{"formula": "ordered Nb2Te0.75S0.25", "sg": "I4mm, No. 107", "xc": "r²SCAN+D3(BJ)", "density of states within about 0.4 eV of the Fermi energy [states/eV per atom]": 0.596, "highest zone-center phonon frequency of the computed cell [cm^-1]": 315.2, "ΔE_mix vs. P4/nmm Nb2Te and P4/nmm Nb2S [meV per atom]": 10.24}
{"formula": "Al1 Ga1 Sc6 Si4", "sg": "C2/m, No. 12", "case": "-0.8% (001) biaxial strain", "xc": "vdW-DF2", "density of states within about 0.4 eV of the Fermi energy [states/eV per atom]": 0.604, "ΔE vs. the undeformed cell [meV per atom]": 1.795, "mean biaxial stress (tension positive) [GPa]": -1.715}